DFT results

1. laitakarite (Bi4Se3) [#166], beryllium on the bismuth site (3-fold site), 1 of 16 replaced: HSE06+D3(BJ) (remark: doubtful: it includes the strain energy of another functional's geometry) energy of substitution 2.31 eV